Simulation summary

crystal	space group	system	theory	average volume per atom [Å^3/atom]
TiMoGe₂Si₂	Amm2	-2% strain applied along the [001] axis	DFT-PBEsol	14